DFT results

rhombohedral BiTlTe2 (space group R-3m, No. 166) was studied in r²SCAN+rVV10, where its ΔE_rxn for Te(s) release equals 0.56 eV per Te atom and its first-step mass loss due to Te release equals 25.4 %. Ag3Hg2In3Te8 (space group P-4) was studied in r²SCAN+rVV10 (remark: the crystal is unstable), where its ΔE_rxn for Te(s) release equals 0.22 eV per Te atom.